We ran r²SCAN on GaNdBaO₄ (space group P2₁2₁2₁) and found that its centre of the most intense infrared absorption band is 305 cm^-1, its IIR of the strongest band is 435 km/mol, its summed IR intensity ΣI_IR is 5114 km/mol and its maximum polar LO phonon wavenumber is 709 cm^-1. We ran r2SCAN+rVV10 and r2SCAN on AgPSe3 (space group C2/m) and found that its centre of the most intense infrared absorption band is 368 cm^-1, its IIR of the strongest band is 459 km/mol, its summed IR intensity ΣI_IR is 1030 km/mol and its maximum polar LO phonon wavenumber is 466 cm^-1. We ran r2SCAN+rVV10 and r2SCAN on Sr6TeSe5 (space group C2/m) and found that its centre of the most intense infrared absorption band is 131 cm^-1, its IIR of the strongest band is 502 km/mol, its summed IR intensity ΣI_IR is 2267 km/mol and its maximum polar LO phonon wavenumber is 201 cm^-1. We ran r2SCAN and HSE06 on SrRhTeO6 (space group P312) and found that its centre of the most intense infrared absorption band is 474 cm^-1, its IIR of the strongest band is 2946 km/mol, its summed IR intensity ΣI_IR is 5363 km/mol and its maximum polar LO phonon wavenumber is 696 cm^-1. When Rb3BS3 (space group P21/c) is calculated with r2SCAN+rVV10 and r2SCAN, the centre of the most intense infrared absorption band is 802 cm^-1, the IIR of the strongest band is 614 km/mol, the summed IR intensity ΣI_IR is 1948 km/mol and the maximum polar LO phonon wavenumber is 832 cm^-1. When Co₄Sr₃BaO₁₂ (space group P1) is calculated with r2SCAN+U and PBEsol+U, the centre of the most intense infrared absorption band is 484 cm^-1, the IIR of the strongest band is 5047 km/mol, the summed IR intensity ΣI_IR is 13016 km/mol and the maximum polar LO phonon wavenumber is 683 cm^-1. When Pd₃TlO₄ (space group Fm3̄m) is calculated with r²SCAN, the centre of the most intense infrared absorption band is 607 cm^-1, the IIR of the strongest band is 1575 km/mol, the summed IR intensity ΣI_IR is 2059 km/mol and the maximum polar LO phonon wavenumber is 626 cm^-1. We ran r2SCAN and HSE06 on SrGeRuO6 (space group P-31c) and found that its centre of the most intense infrared absorption band is 483 cm^-1, its IIR of the strongest band is 3155 km/mol, its summed IR intensity ΣI_IR is 7861 km/mol and its maximum polar LO phonon wavenumber is 720 cm^-1. When LiBaB3S6 (space group Cc) is calculated with r²SCAN, the centre of the most intense infrared absorption band is 886 cm^-1, the IIR of the strongest band is 902 km/mol, the summed IR intensity ΣI_IR is 4732 km/mol and the maximum polar LO phonon wavenumber is 957 cm^-1. When ZnMgO₂ (space group Pna2₁) is calculated with r²SCAN, the centre of the most intense infrared absorption band is 429 cm^-1, the IIR of the strongest band is 556 km/mol, the summed IR intensity ΣI_IR is 1998 km/mol and the maximum polar LO phonon wavenumber is 670 cm^-1. When LiErS2 (space group R-3m) is calculated with r²SCAN, the centre of the most intense infrared absorption band is 186 cm^-1, the IIR of the strongest band is 1468 km/mol, the summed IR intensity ΣI_IR is 2145 km/mol and the maximum polar LO phonon wavenumber is 365 cm^-1. When RuSr₄O₆ (space group R3̄c) is calculated with r2SCAN and HSE06, the centre of the most intense infrared absorption band is 438 cm^-1, the IIR of the strongest band is 2125 km/mol, the summed IR intensity ΣI_IR is 7879 km/mol and the maximum polar LO phonon wavenumber is 596 cm^-1.